First-principles data

r²SCAN run on CdZnO2 (Pna21) finished: electron DOS mass m_de = 0.12 m_e, conduction-band effective DOS at 300 K = 9.9e+17 cm⁻³, energy separation between the two lowest conduction bands = 3.97 eV, hole effective mass = 1.8 m_e, effective hole mass for density of states calculations = 2.6 m_e, VB effective density of states at 300 K = 1.1e+20 cm⁻³
r²SCAN run on orthorhombic YRhSb (Pnma, No. 62) finished: DOS at E_F with SOC = 0.45 per eV per atom
r²SCAN run on monoclinic Cu5Au (Cm, No. 8) finished: bulk elastic modulus = 158 GPa
r²SCAN run on trigonal HfNiPdAl (P-3m1, No. 164) finished: bulk elastic modulus = 166 GPa
r2SCAN+rVV10 run on monoclinic Ca12As5N2 (C2/m, No. 12) finished: distance between the nearest calcium and nitrogen atoms = 2.42 angstrom, distance between the nearest calcium and arsenic atoms = 2.95 angstrom
r²SCAN run on Nb5Rh4Au (P4/mmm) finished: ρλ along the worst axis = 12.0 ×10⁻¹⁶ Ω m²
r2SCAN+U run on rhombohedral MgTiSn(PO4)3 (R3c, No. 161) finished: bulk elastic modulus = 131 GPa
HSE run on triclinic SrNi2(PO4)2 (P-1, No. 2) finished: theoretical lowest direct bandgap = 4.95 eV
r²SCAN run on rhombohedral Hf2ZrC2 (R-3m, No. 166) finished: interband part of Im ε(ω) at a photon energy of 0.5 eV = 21, interband part of Im ε(ω) at a photon energy of 0.75 eV = 35, interband part of Im ε(ω) at a photon energy of 1 eV = 25, interband part of Im ε(ω) at a photon energy of 1.25 eV = 15, interband part of Im ε(ω) at a photon energy of 1.5 eV = 11, interband part of Im ε(ω) at a photon energy of 2 eV = 15
r²SCAN run on orthorhombic La2Al3 (Cmce, No. 64) finished: average Bader volume per La atom = 26.1 Å3, average Bader volume per Al atom = 25.4 Å3
r²SCAN run on tetragonal NbPd9Cu2 (P4/mmm, No. 123) finished: optical reflectivity R at 450 nm = 56 %, optical reflectivity R at 550 nm = 65 %, optical reflectivity R at 633 nm = 65 %, optical reflectivity R at 650 nm = 66 %
r2SCAN shifted to the HSE06 gap run on trigonal Th2PON (P3m1, No. 156) finished: n_∞ = 2.84, high-frequency relative permittivity = 8.04, index of refraction n for 589 nm light = 3.17, optical birefringence (λ → ∞) = 0.053, birefringence at 589 nm = 0.025, direct absorption onset at α = 1 μm⁻¹ = 2.41 eV
r²SCAN run on monoclinic BaInF5 (P21/c, No. 14) finished: 46 component of the elastic stiffness tensor in Voigt notation = -0.9 GPa
r2SCAN shifted to the HSE06 gap run on monoclinic Na3Th2NpN6 (C2/m, No. 12) finished: n(589 nm, E ⊥ ab) = 2.34, a-axis refractive index at 589 nm = 2.84, n (E ∥ b, λ = 589 nm) = 2.85
r²SCAN run on YRu4Sn6 (I-42m) finished: number of electrons in occupied 5p states per Sn atom = 2.5, centroid of the occupied Sn 5p PDOS (E_F = 0) = -2.78 eV
r²SCAN run on cubic Nb6VSn (Pm-3, No. 200) finished: unscreened Drude plasma energy = 2.74 eV, energy of the lowest plasmon mode = 19.68 eV, localised surface plasmon Q factor (−ε_1/ε_2) for 633 nm light = 0.23, absorptance averaged over the solar spectrum in the opaque limit = 34 %, T_lum (film thickness 10 nm) = 16 %, interband ε_2 averaged over 800–2500 nm = 69